Simulation summary

According to GGA-PBEsol, cubic perovskite strontium ferrate(IV) (biaxially strained by +1.5% in the (110) plane) has a lowest optical phonon at the zone centre (negative if imaginary) of 146.1 cm⁻¹.
According to optB88-vdW, SrRh2B2N (I4/mmm, #139) (remark: without LO-TO splitting) has a top optical phonon of 1135 cm⁻¹.
According to MACE-MPA-0 (machine-learned potential), As2O2Se (I4/mmm, #139) has a volume of 14.8 Å³ per atom.
At the GGA-PBEsol level, NaLi3Cl2I2 (C2, #5) shows a lowest optical phonon at the zone centre (negative if imaginary) of 47.02 cm⁻¹, a mean electronic relative permittivity of 2.897 and a long-wavelength refractive index (mean over directions) of 1.702.
At the vdW-DF3-opt2 level, CaCdAl8O14 (C2) (+0.75% uniaxial strain along [010]) shows a calculated smallest direct gap of 3.259 eV.
According to M06-HF, InAl3AsSb3 (R3m, #160) has a calculated band gap of 4.31 eV.
According to HSE06 hybrid DFT, ZnPt2In (Pmm2) (+0.5% biaxial strain in the (010) plane) (remark: without LO-TO splitting) has a top optical phonon of 190 cm⁻¹.
According to r2SCAN+rVV10, TiNbAu (P4/nmm, #129) has a density of states within about 0.2 eV of the Fermi level of 0.857 states/eV per atom.